- HfZrO₄ (hafnium zirconate) in Pc, nearest-neighbor La_{Hf}–Ga_{Hf} pair, compositionally ordered alloy: r2SCAN metastable (-1/-2) CTL above the VBM 0.61 eV